With DFT-HSE06, we obtain for LaCu<sub>2</sub>BiO<sub>2</sub>Se<sub>2</sub> (#99) a lattice constant a of 3.994 Å, a lattice constant c of 8.916 Å, a density of 7.764 g/cm³, a mean distance to the nearest neighbour of 2.414 Å, a shortest distance from O to its first shell of neighbours of 2.303 Å and a longest distance from O to its first shell of neighbours of 2.391 Å.